Relaxed structures from a DFT study of the aqueous cleavage of the Si-O bond of Si(OH)2-O in the ring Si(OH)2O(Si(OH)2O)3 (a cluster model of SiO2) by water (helped by H3PO4); 3 further explicit waters

They can include metastable forms and fragments. Learned potentials proposed many of the starting structures.

An intermediate (19 H, 20 O, 1 P and 4 Si atoms, singlet), relaxed in B3LYP-D4 in a continuum of water:
44
pbc="F F F"
O 4.142 2.724 0.635
Si 3.266 1.37 0.404
O 4.214 0.068 0.652
O 1.986 1.32 1.417
Si 0.461 0.802 1.659
O 0.57 -0.755 2.182
O -0.201 1.775 2.794
O -0.423 0.85 0.328
Si -0.977 1.054 -1.212
O -0.524 2.393 -2.116
O -1.917 -0.193 -1.887
O 0.501 0.186 -1.864
Si 1.933 0.764 -2.369
O 2.903 -0.45 -2.882
O 1.737 1.847 -3.581
O 2.74 1.455 -1.13
O -2.427 1.811 -0.579
O -3.551 -3.327 1.453
P -2.738 -2.035 1.042
O -1.267 -2.288 0.913
O -3.116 -1.091 2.214
O -3.385 -1.528 -0.284
O 2.531 -2.104 0.843
O 0.582 -2.181 -0.885
O -2.862 1.42 1.976
H 4.57 2.869 1.491
H 3.748 -0.799 0.72
H -0.142 -1.356 1.849
H -1.182 1.809 2.729
H -1.098 3.163 -1.99
H -1.424 -0.805 -2.454
H 2.635 -0.965 -3.658
H 0.922 2.368 -3.433
H -3.17 1.89 -1.193
H -2.793 -0.998 -0.936
H -3.374 -4.115 0.909
H -0.214 -2.256 -0.256
H -3.654 1.894 2.273
H 2.867 -2.949 1.183
H 1.939 -1.733 1.541
H 1.404 -2.224 -0.287
H 0.561 -1.233 -1.297
H -2.757 1.615 0.991
H -3.017 -0.064 2.095

The products' complex (19 H, 20 O, 1 P and 4 Si atoms, singlet), relaxed in B3LYP-D4 in a continuum of water:
44
pbc="F F F"
O 4.115 2.366 -0.081
Si 3.338 0.932 -0.112
O 4.305 -0.228 0.486
O 2.007 1.13 0.794
Si 0.78 0.766 1.78
O 0.677 -0.834 2.054
O 1.083 1.561 3.17
O -0.605 1.298 1.097
Si -1.348 1.85 -0.232
O -0.409 2.908 -1.058
O -2.748 2.504 0.3
O 0.485 -0.381 -2.298
Si 1.751 0.53 -2.787
O 2.517 -0.068 -4.098
O 1.179 2.014 -3.142
O 2.895 0.551 -1.631
O -1.688 0.639 -1.273
O -3.561 -3.266 1.137
P -2.634 -1.998 0.943
O -1.181 -2.334 0.923
O -2.997 -1.089 2.145
O -3.157 -1.35 -0.387
O 2.731 -2.362 0.968
O 0.755 -2.613 -1.02
O -4.437 0.963 1.885
H 4.897 2.491 -0.64
H 3.866 -1.098 0.673
H -0.056 -1.371 1.637
H 0.508 1.408 3.935
H 0.014 3.648 -0.593
H -3.304 2.997 -0.323
H 2.015 -0.198 -4.916
H 0.601 2.442 -2.472
H -0.901 0.214 -1.733
H -2.6 -0.597 -0.76
H -3.371 -4.015 0.546
H -0.007 -2.58 -0.398
H -5.255 0.8 1.389
H 2.057 -1.928 1.539
H 3.04 -3.14 1.459
H 1.538 -2.598 -0.426
H 0.639 -1.261 -1.811
H -3.906 1.574 1.325
H -3.631 -0.276 2.006
